First-principles data

## amorphous In-Ga-Zn oxide (In:Ga:Zn = 1:4:1), O vacancy holding one H (charge 0; as H on metal; the missing O was bonded to 3 Ga and 1 Zn; nearest metals Ga at 1.7 Å, Ga at 1.9 Å, Ga at 2.5 Å, Zn at 2.7 Å and Ga at 3.6 Å)
LAK on r2SCAN geometries results
remark: not checked against measurements; a learned potential made the glass; it may ionize in a larger cell; this form is never the stable one in HSE06
standard deviation of the full EPR spectrum due to In, Ga and H hyperfine splittings: 676.5 mT
standard deviation σ of the entire In, Ga and H hyperfine pattern in ESR after removing the nucleus with the largest contribution: 23.6 mT
spin-density participation ratio normalised to a cell of about 170 atoms: 0.032

## Mo in Im-3m, randomly placed Ru atoms on Mo sites, 3.0 per 100 lattice sites
PBEsol results
RMS atomic displacement from lattice sites: 0.02 angstrom
maximum principal strain relative to the perfect crystal at equal volume, in any cell, ±2 percentage points: 0.2 %

## zinc-blende GaAs in F-43m, Mn on Ga's site, charge -1, spin 5/2, about Td symmetry, nucleus: As with 3 Ga at 2.42 Å and 1 Mn at 2.51 Å, 2.51 Å from the atom with the most spin, mean of 4 alike
HSE06 results
remark: the isotropic part lacks core polarization; in a test radical the isotropic part was over 25% off the all-electron value
⁷⁵As isotropic hyperfine coupling constant a_iso: 2.75 MHz
axial hyperfine interaction parameter b for ⁷⁵As (where A∥ = a + 2b): -1.10 MHz

## reaction Al(EtCp)* → Al* + (EtCp)* on Al-terminated Ni2Al3(10-11)
harmonic transition-state theory on rev-vdW-DF2 results
remark: this method missed its lab check on barriers; DFT didn't follow the whole path
log₁₀ of the forward rate constant k_f (s⁻¹) at 200 °C: 5.8
log₁₀ of the forward rate constant k_f (s⁻¹) at 300 °C: 6.8
log₁₀ of the forward rate constant k_f (s⁻¹) at 400 °C: 7.4
log10 of the site-normalized backward rate constant in s⁻¹ at unit coverages, 300 °C: 1.1
log10 of the reactive sticking probability at 300 °C: 0.0

## gold interstitial in amorphous WSi2, relaxed from the largest voids, mean over sites
r2SCAN results
remark: a learned potential made the glass
QTAIM charge of Au at the equilibrium position: -0.91 e
QTAIM atomic volume of Au at the equilibrium position: 19.9 Å³
magnetic moment of Au at rest: 0 μB
d_NN of Au at its relaxed site: 2.44 angstrom

## alpha-tellurium(IV) oxide, tellurium-site gadolinium (Gd_Te)
DD-RSH-CAM results
r_min(Gd–O), charge state q = -1: 2.22 angstrom
displacement of Gd from the lattice site in charge state -1: 0.48 angstrom

## Ga3AlP4 in P-43m, Pt on Al's site, an ordered alloy
G0W0 from r2SCAN + r2SCAN relaxation energies results
remark: spin-orbit coupling matters here, and is left out; less sure for a partly filled d or f shell; a lower state may be missing; a charge may not be stable; not converged with the cell's size; not checked against measurements
(+1/0) defect level above the top of the valence band: 0.86 eV
(0/−1) defect level above the top of the valence band: 1.04 eV

## monoclinic HfO2 in P21/c, N on O's site next to a vacancy of O, on the O site with 4 Hf neighbours at a mean 2.20 Å and the O site with 3 Hf neighbours at a mean 2.08 Å, net spin 1 μB at charge 0 and 0 μB at charge -1, in a metastable form at charge -1
HSE06 results
remark: the host also self-traps holes; such values missed their lab check
full width at half maximum of the emission band at 0 K for hole capture at charge -1: 0.48 eV

## GeO2 on Ge(001), Ge atom (bonded to 4 Ge at 2.45 to 2.78 Å; 4.4 Å from the defect's centre; 5.2 Å into the Ge from the interface) at interstitial H (charge -1; 7.8 Å into the Ge from the interface) in a stack
PBEsol ΔSCF on HSE06 geometries results
remark: atoms' shifts narrowly missed their lab check; one small model of the interface
BE(Ge 2p) − mean BE(Ge 2p inside defect-free Ge): -0.67 eV
initial-state term of the Ge 2p XPS chemical shift, measured from the mean peak position within the Ge layer of the defect-free model: -0.63 eV
core-hole relaxation contribution to the Ge 2p photoelectron binding-energy shift, with zero at the mean line inside the defect-free germanium: -0.04 eV

## CH3CH2OH adsorbed on the (111) face of iridium already covered with 1.9 cyclopentadienyl ligands per square nanometer, 1.61 nm² cell
rev-vdW-DF2 results
remark: this method missed its lab check on clean surfaces; the layer has a lower arrangement that the search missed
chemisorption or physisorption energy (negative if bound): -0.68 eV

## amorphous In-Zn-O with In:Zn = 1:1, In atom (bonded to 6 O; 2.87 Å from the defect) at interstitial H (charge -1; as a hydroxyl; nearest metals In at 2.6 Å, Zn at 2.6 Å, In at 2.6 Å, In at 2.9 Å and Zn at 2.9 Å)
r2SCAN results
remark: such values missed their lab check, which had only other elements; a learned potential made the glass; metals trap two of the electrons, and in HSE06 such forms are almost never as stable as charge +1; includes a lasting rearrangement of the glass
¹¹⁵In nuclear quadrupole coupling constant (C_Q): -206 MHz
EFG tensor asymmetry: 0.89

## the first transition state in the aqueous oxidation of the Ga-P bond of Ga(OH)2(H2O)-PH2 (a cluster model of GaP) by HO2⁻, 3 further explicit waters, etchant at 1 mol/L, multistep oxidation; at this point: P-O forms, O-O breaks and 2 H transfers
ωB97M-V/SMD//B3LYP-D4 results
remark: probably too high, as this functional overestimates saddles with a long O-O bond
Wiberg bond order (WBO) of the gallium–phosphorus bond to the leaving group: 0.81
central Ga atomic charge (IAO): 1.11 e
IAO partial charge of the leaving phosphorus atom: -0.08 e

## Mo3Al in Pm-3n, Cr3Si-type structure, in tension along [111], other stresses relaxed
r2SCAN results
volumetric strain at a tensile strain of 15%: 6.9 %
volumetric strain at a tensile strain of 17.5%: 8.0 %
volumetric strain at a tensile strain of 20%: 9.1 %
volumetric strain at a tensile strain of 22.5%: 10.0 %
volumetric strain at a tensile strain of 25%: 10.8 %

## hydroxylated α-Al2O3(0001) with 15.3 bridging OH/nm², reaction O-H* + [Cu(iPr-amd)]2 → O-Cu2(iPr-amd)* + HiPr-amd (first ligand exchange; iPr-amd = N,N'-diisopropylacetamidinato), 1.37 nm² cell
r2SCAN+rVV10 results
remark: this method missed its lab check on barriers
activation energy from the adsorbed state: 1.57 eV
transition-state energy relative to the separated reactants: -0.10 eV
reverse reaction barrier relative to the adsorbed product state: 0.37 eV
overall reaction barrier, maximum energy rise from any state to a subsequent state, including product desorption: 1.69 eV

## a free-standing (100) film of 6 cation layers cut from polar orthorhombic (Pca21) ZrO2, polar axis c, 1×2 cell, bare, doped with 2 Nd for Zr and 1 O vacancy per 51 Å² cell, dopants in the second cation layer
r2SCAN+rVV10 results
remark: this method missed its lab check; the doped film is only metastable with the dopants in the middle
energy of segregation from the centre of the film (negative if favourable): -0.065 eV per Nd

## amorphous In-Zn-O with In:Zn = 1:3, O atom (bonded to 1 In and 3 Zn; 3.69 Å from the defect) at interstitial H (charge +1; as a hydroxyl; nearest metals Zn at 2.4 Å, Zn at 2.4 Å, Zn at 2.5 Å, Zn at 2.5 Å and In at 3.0 Å)
r2SCAN results
remark: such values missed their lab check; a learned potential made the glass; includes a lasting rearrangement of the glass
¹⁷O QCC (C_Q): 1.10 MHz
EFG tensor asymmetry: 0.86

## ScAl in Pm-3m, No. 221, freestanding [111]-oriented nanowire, 1 nm in diameter,, 24 atoms per repeat, as Al12Sc12, 300 K, current along the wire
r2SCAN results
remark: not checked against measurements; partly reconstructed from the ideal cut; magnetic here, unlike the bulk, perhaps spuriously
ballistic electrical conductance for a chemical potential shift of -0.2 eV: 1.74 G₀
ballistic electrical conductance for a chemical potential shift of -0.1 eV: 1.40 G₀
ballistic electrical conductance for a chemical potential shift of +0.1 eV: 1.35 G₀
ballistic electrical conductance for a chemical potential shift of +0.2 eV: 2.20 G₀

## gas-phase dissociative ionization e⁻ + MgCp(iPr) → Mg(iPr) + Cp⁺ + 2 e⁻
B2GP-PLYP-D3(BJ)//ωB97X-D3(BJ) results
remark: not checked against measurements
thermochemical threshold at 0 K: 11.76 eV

## gold interstitial in amorphous Si2N2O, charge 0, mean over cells
HSE06 on r2SCAN geometries results
remark: not checked against measurements; a learned potential made the glass; charge or spin leaves the guest in some cells; a lower path may be missing
effective migration barrier over 10 Å, measured from the lowest site: 2.30 eV

## Si(111), with one OH on each top Si atom, ordered monolayer of the aminosilane C16H37NSi (O-H* + R-SiMe2(NMe2) → O-SiMe2R* + HNMe2, R = dodecyl), 2.23 molecules per nm², 2 per cell
optB88-vdW on rev-vdW-DF2 geometries results
remark: this kind of calculation missed its lab check; such changes were mostly too negative
coating-induced vacuum level shift without band bending: -0.20 eV

## TiN(111), with a full layer of NH in the places of the next N, surface N atom (bonded to 3 Ti, and to Al of the adsorbate; 0.1 Å above the adsorbate-free surface's top heavy atom) beside intact adsorbed AlCl3, coverage 1.08 per nm²
RPBE ΔSCF on r2SCAN+rVV10 geometries results
remark: its lab check passed, but had no case like this; an idealized termination; a bond of the surface opens
N 1s core-level binding energy relative to E_F (calibrated against one experimental peak): 396.00 eV
N 1s chemical shift referenced to the substrate's own N 1s line: -1.22 eV

## decomposition Al(CH3CH(CH2)CH3)3(a) → Al(CH3CH(CH2)CH3)2(a) + CH3CH(CH2)CH3(a) on pre-covered Al/Sc-terminated Al3Sc(111), 6.9 Br nm⁻², 2.03 nm² cell
RPBE//rev-vdW-DF2 results
E_a,app (from the gas-phase reactant): 2.30 eV

## the reaction Ti(CH2)Cl3* → TiCl3* + CH2* on Si/Ti-terminated Ti5Si3(0001)
RPBE//rev-vdW-DF2 results
remark: this method puts whole depositions too far uphill; the program warned about an electronic state
ΔE_rxn (species adsorbed separately): -1.37 eV

## perovskite-structured NaTaO3, (110) film at -2% biaxial strain, space group Pnma, pseudocubic axes a ≤ b, single domain at 0 K and fixed strain
LDA results
remark: the same calculation in r2SCAN+rVV10 missed its lab check; the soft mode is very sensitive to the pseudopotentials
minimum eigenvalue of the total (electronic + ionic) dielectric tensor: 54.2
intermediate principal component of the diagonalized static dielectric tensor: 86.5
static dielectric constant κ along the highest-permittivity principal axis: 137

## formation of [SiO(C7H4O3)(OH)2]²⁻ from [SiO2(OH)2]²⁻ and C7H6O3 in aqueous solution with release of H2O, ligand, in any protonation state: salicylate
DLPNO-CCSD(T)/CBS//B3LYP-D4 plus ωB97M-V/SMD solvation with no outer waters results
remark: not checked against measurements, and ωB97M-V/SMD's mean absolute error on binding constants is 9.3 log units
log K value for the reaction at 25 °C: 13.6

## Cl on O's site in amorphous In-Ga-Zn oxide (In:Ga:Zn = 4:1:1), at an O site originally bonded to Zn at 2.02 Å, In at 2.16 Å, In at 2.16 Å, In at 2.39 Å
HSE06 results
remark: a learned potential made the glass; not checked against measurements; one site in one model
Fermi level, counted upwards from the conduction band minimum, at which the ion takes two electrons and parts into a neutral O vacancy and a distant ion (charge +1): 0.71 eV

## hydroxyl-terminated hexagonal La2O3(0001) with a surface OH density of 10.0 nm⁻², band of the bend of OH bonded to three La (the higher in wavenumber of 2 such; 6 modes per cell) at the reacting site after the step O-H* + MoO2Cl2 → O-MoO2Cl* + HCl, 1.2 nm² cell
rev-vdW-DF2 results
remark: not checked against measurements; one of several forms of this termination; the product may have lower forms
surface-normal component of the infrared intensity per cell: 6.7 km/mol

## bare W(110), surface W atom (bonded to 10 W, and to Si of the adsorbate; level with the adsorbate-free surface's top heavy atom) beside reacted SiH2 (split into Si (on W) and 2 × H (on W)), coverage 0.88 per nm²
PBEsol ΔSCF on r2SCAN+rVV10 geometries results
remark: its lab check passed, but had no case like this; other products may be lower
W 4f7/2 core-level binding energy relative to E_F (calibrated against one experimental peak): 31.06 eV
W 4f7/2 chemical shift referenced to the substrate's own W 4f7/2 line: -0.34 eV

## perovskite-structured GdScO3, (111) film at +2% biaxial strain, space group P21/c
r2SCAN+rVV10 results
remark: not checked against measurements
strain energy referenced to the fully relaxed, stress-free cell: 32.1 meV per formula unit
average in-plane stress (tensile positive): 3.3 GPa

## single Ga atom adsorbed on Pt(111)
transition-state theory on RPBE with r2SCAN+rVV10's prefactor results
remark: the same calculation in r2SCAN+rVV10 missed its lab check on barriers
hopping rate per path in the easiest direction at 25 °C: 1.4e+10 s⁻¹
hopping rate per path in the easiest direction at 100 °C: 4.1e+10 s⁻¹

## gas-phase reaction e + Cr(CO)5(PH3) → CO⁺ + Cr(CO)4(PH3) + 2e
PBE0-D3(BJ)//ωB97X-D3(BJ) results
remark: not checked against measurements
thermochemical threshold at 0 K: 15.89 eV

## surface reaction SiCl2CH3_ads → CH3_ads + SiCl2_ads at the Co/Si-terminated (110) surface of CoSi2
harmonic transition-state theory on rev-vdW-DF2 results
remark: this method missed its lab check on barriers
log₁₀ of the forward rate constant k_f (s⁻¹) at 200 °C: 1.8
log₁₀ of the forward rate constant k_f (s⁻¹) at 300 °C: 3.6
log₁₀ of the forward rate constant k_f (s⁻¹) at 400 °C: 4.8
log10 of the site-normalized backward rate constant in s⁻¹ at unit coverages, 300 °C: 6.4